Computed values

With LDA, we obtain for La3CAs [Pm-3m, cubic] a lowest optical-branch frequency at the BZ center (negative for an imaginary mode) of 61.34 cm^-1. Calculations on Y2PdTe [R3m] with LDA yield a density of states N(E) averaged over approximately EF ± 0.2 eV of 0.419 states/eV per atom and a ⟨vF⟩ of 3.083 10⁵ m/s. With PBEsol, we obtain for LaBa2SbO6 [C2/m, monoclinic] a Debye temperature from elastic constants of 330.1 K. With r²SCAN, we obtain for In2Ga2AlP5 [Imm2] (remark: doubtful) an electron effective mass m* of 0.39 m_0. With HSE06, we obtain for HgZn3S4 [Cm] (at 1 GPa) (remark: without LO-TO splitting) a highest Γ-point phonon frequency of 335 cm^-1. With PBEsol, we obtain for In2Au4SbBi [Fmmm, orthorhombic] (remark: without LO-TO splitting) a highest Γ-point phonon frequency of 132 cm^-1. Calculations on Ba2MgIn3 [Cm] (at 1.5 GPa) with r²SCAN yield a lowest optical-branch frequency at the BZ center (negative for an imaginary mode) of 60.06 cm^-1. Calculations on Li2SnN2 [P-3m1] with r²SCAN yield a Tr(κL)/3 at 300 K of 12.06 W/(m·K), a κ_lat ⊥ c at 300 K of 14.49 W/(m·K), a κL,c(300 K) of 7.213 W/(m·K) and a directionally averaged lattice thermal conductivity at 300 K without isotope scattering of 12.48 W/(m·K).